First-principles data

Formula  Space group  Theory  Valence-band separation E_v1 − E_v2 [eV]
Rb-K-Li-Bi compound Rb₃KLi₂Bi₂  P3m1, trigonal  r2SCAN+rVV10  0.00